- an isolated pair of neutral C and Hg atoms, lowest electronic state found, classical scattering by the repulsive part of the potential, by centre-of-mass energy: scalar-relativistic r²SCAN (remark: not checked against measurements) transport cross-section σtr at E = 100 eV 2.84 Å², transport cross-section σtr at E = 300 eV 1.70 Å², transport cross-section σtr at E = 1000 eV 0.856 Å², transport cross-section σtr at E = 3000 eV 0.397 Å²